{"formula": "IrZrHf2", "sg": "P4/mmm", "xc": "DFT (r2SCAN)", "electrons per atom (filled shells, Hf 5d)": 2.9, "band centre from the Fermi level (filled shells, Hf 5d) [eV]": -2.31, "electrons per atom (filled shells, Zr 4d)": 3.2, "band centre from the Fermi level (filled shells, Zr 4d) [eV]": -1.26, "electrons per atom (filled shells, Ir 5d)": 8.0, "band centre from the Fermi level (filled shells, Ir 5d) [eV]": -3.46}
{"formula": "BiAu3Mg2", "sg": "P4/mmm", "xc": "DFT (r2SCAN)", "electrons per atom (filled shells, Au 5d)": 9.8, "band centre from the Fermi level (filled shells, Au 5d) [eV]": -4.83, "electrons per atom (filled shells, Bi 6s)": 2.0, "band centre from the Fermi level (filled shells, Bi 6s) [eV]": -11.02, "electrons per atom (filled shells, Bi 6p)": 3.4, "band centre from the Fermi level (filled shells, Bi 6p) [eV]": -3.37}
{"formula": "Zn4PdLa2Si3", "sg": "P-4m2", "xc": "DFT (r2SCAN)", "electrons per atom (filled shells, La 5d)": 2.5, "band centre from the Fermi level (filled shells, La 5d) [eV]": -2.76, "electrons per atom (filled shells, La 4f)": 0.2, "band centre from the Fermi level (filled shells, La 4f) [eV]": -1.99, "electrons per atom (filled shells, Pd 4d)": 9.4, "band centre from the Fermi level (filled shells, Pd 4d) [eV]": -3.04}
{"formula": "In5Co2Mg4", "sg": "P2/m", "xc": "DFT (r2SCAN)", "electrons per atom (filled shells, Co 3d)": 8.0, "band centre from the Fermi level (filled shells, Co 3d) [eV]": -2.06, "electrons per atom (filled shells, In 5s)": 1.4, "band centre from the Fermi level (filled shells, In 5s) [eV]": -5.38, "electrons per atom (filled shells, In 5p)": 2.5, "band centre from the Fermi level (filled shells, In 5p) [eV]": -3.13}